Computed values

Crystal & Symmetry & System & Method & Remark & Substitution energy [eV] \\
\hline
YLa₄Mg₃ & P4/mmm & barium atom occupying a lanthanum lattice site (Ba_La) (13-fold site), site fraction 1/16 & HSE06 & doubtful: it includes the strain energy of another functional's geometry & 0.6 \\
Ba2PtPd3Ga4 & C222 & Ag substituting for Pd (5-fold site), 1 in 9 & r²SCAN & doubtful: it includes the strain energy of another functional's geometry & 1.0 \\
Ga₄Pd₂PtBa & R3̄m & indium atom occupying a gallium lattice site (In_Ga) (13-fold site), site fraction 1/16 & GAM & doubtful: it includes the strain energy of another functional's geometry & 0.6 \\
ordered Hf₀.₅Zr₀.₅As₀.₅P₀.₅ & P6₃mc & titanium atom occupying a zirconium lattice site (Ti_Zr), site fraction 1/8 & HSE06 & - & 0.8 \\
Mn2Sn3O8 & C2/m & N substituting for O (next to 3 Sn), 1 in 16 & HSE06 & doubtful: it includes the strain energy of another functional's geometry & 4.6 \\
PtNi3CuAl3 & P4mm & Ag substituting for Pt, 1 in 4 & HSE06 & - & 1.5 \\
In₆Pd & P4/mmm & tin atom occupying an indium lattice site (Sn_In) (site 1 of 3), site fraction 1/24 & PET-OMAD-S (machine-learned potential) & doubtful: it relaxed to a cell whose proportions differ from the given one's by over 8% & 0.1 \\
PtTe & R3̄m & zinc atom occupying a platinum lattice site (Zn_Pt), site fraction 1/14 & MACE-MPA-0 (machine-learned potential) & doubtful: it includes the strain energy of another functional's geometry & 0.9 \\